{"formula": "orthorhombic Fe₂N", "case": "double counting: following, bands: pbesol, kelvin: 600", "xc": "PBEsol+DMFT at 600 K", "magnetic ions' share of the states at the poorer edge of the gap by DMFT, taken as 0 if there is no gap or a wide band sets it [%]": 0.00}
{"formula": "Mg₂(SO₄)S", "sg": "P2/c, no. 13", "xc": "r2SCAN+rVV10", "density [g/cm³]": 2.69, "energy above competing phases [meV/atom]": 88, "cohesive energy [eV/atom]": 4.66}
{"formula": "Sb₂Te₂S", "sg": "R-3m, no. 166", "xc": "vdW-DF3-opt2", "volume [Å³ per atom]": 29.6}
{"formula": "Fe₂O(AsO₄)", "sg": "C2/c, no. 15", "xc": "HSE06", "largest atomic moment [μB]": 3.99, "magnetisation [T]": 0.00}